First-principles data

bare W(110) slab, reaction C2H5O* + H2O → EtOH + OH* at a full inhibitor layer of ethanol (bound by EtOH → C2H5O* + ½ H2; 6.7 per nm²), 1.48 nm² supercell, gas pressure 10 Pa
functional: transition-state theory on optB88-vdW//r2SCAN+rVV10
remark: r2SCAN+rVV10 missed its lab check on layers' densities and losses
log10 kr (reverse reaction, kr in s⁻¹) at 250 °C: 12.9
log10 of the reaction probability per surface collision at 250 °C: -1.0

bare TiN(100), reaction MoF6 → MoF5* + F* at a full inhibitor layer of aniline (bound by aniline → C6H6N* + ½ H2; 4.5 per nm²), less one molecule per cell,, 1.78 nm² cell, gas at 10 Pa
functional: transition-state theory on rev-vdW-DF2//r2SCAN+rVV10
remark: not checked against measurements; from a constrained structure, not a true saddle; the rate leaves out the wait in a deeper state, so may be far too fast; the top may be a constrained point on the way into the layer; with estimated vibrations
log10 kr (reverse reaction, kr in s⁻¹) at 400 °C: -15.5
log10 of the reaction probability per surface collision at 400 °C: 0.0

bare Ru(0001) slab, reaction CoCp(CO)2 → Co(C5H5)(CO)* + CO* (CoCp(CO)2 = dicarbonyl(cyclopentadienyl)cobalt) at a full inhibitor layer of bis(dimethylamino)dimethylsilane (bound by SiMe2(NMe2)2 → SiC6H17N2* + ½ H2; 1.9 per nm²), less one molecule per cell,, 1.57 nm² supercell, gas pressure 10 Pa
functional: transition-state theory on optB88-vdW//r2SCAN+rVV10
remark: not checked against measurements; from a constrained structure, not a true saddle; with estimated vibrations
log10 kr (reverse reaction, kr in s⁻¹) at 250 °C: 8.4
lg(rf / s⁻¹) per site, reverse reaction excluded, T = 250 °C: 4.2

a-Al2O3 with a surface OH coverage of 7.2 per nm², reaction O-H* + MoOCl4 → O-MoOCl3* + HCl at a full inhibitor layer of bis(dimethylamino)dimethylsilane (bound by SiMe2(NMe2)2 + H* → SiC4H12N* + C2H7N; 1.8 per nm²), less one molecule per cell,, 1.11 nm² supercell, gas pressure 10 Pa
functional: transition-state theory on optB88-vdW//r2SCAN+rVV10
remark: not checked against measurements; one patch of a glass that a learned potential made; other bonds change too; the slab has a lower form; with estimated vibrations
log10 kr (reverse reaction, kr in s⁻¹) at 400 °C: 5.7
kB T² d ln k_des/dT for the gaseous product at 400 °C: 0.40 eV
log10 of the desorption rate constant of the gaseous product in s⁻¹ at 400 °C: 11.3